DFT results

manganese palladium platinum oxide MnPd₂PtO₆ in Cmmm, (001) plane strained biaxially by -0.75% / r2SCAN / unit-cell parameter a 7.075 angstrom / cell parameter along the b axis 9.853 angstrom / unit cell dimension c 3.207 angstrom / density 8.303 g/cc / mean nearest-neighbour distance 2.002 angstrom / minimum distance from O to its nearest neighbors 1.942 angstrom
TaNbWMo intermetallic in F4̄3m / r2SCAN / unit-cell parameter a 6.445 angstrom / density 13.74 g/cc / mean nearest-neighbour distance 2.791 angstrom [experiment: TaNbWMo (bcc, Im-3m): density 13.7 g/cm³]
In2Al2As3Sb in R3m, +3% uniaxial strain along [1-100] / r2SCAN / unit-cell parameter a 4.325 angstrom / unit cell dimension c 41.61 angstrom / density 4.751 g/cc / mean nearest-neighbour distance 2.550 angstrom / minimum distance from As to its nearest neighbors 2.450 angstrom / longest As bond length in the first coordination shell 2.645 angstrom
ordered Zn₀.₅Hg₀.₅Te in P3m1, (112̄0) plane strained biaxially by -3% / r2SCAN / unit-cell parameter a 4.404 angstrom / unit cell dimension c 14.35 angstrom / density 6.968 g/cc / mean nearest-neighbour distance 2.679 angstrom / minimum distance from Hg to its nearest neighbors 2.766 angstrom / longest Hg bond length in the first coordination shell 2.796 angstrom